DFT results

With r2SCAN on r2SCAN+rVV10 geometries, we obtain for a surface Mo atom (bonded to O and 10 Mo, and to 2 O of the adsorbate; 1.1 Å below the adsorbate-free surface's top heavy atom; Mo-O 2.10 Å, Mo-Mo 2.64 to 3.19 Å, Mo-adsorbate O 2.13 to 2.34 Å) beside intact adsorbed hexafluoroacetylacetone (enol) on Mo(110)-(2×1) with 0.5 ML of O in threefold hollow sites (coverage 0.89 × 10¹⁴ cm⁻²) (remark: at best metastable, as a reacted form is lower) a Mo Bader charge (ground state) of 0.70 e and an atoms-in-molecules (AIM) charge on Mo with the core vacancy present and its charge counted of 0.25 e.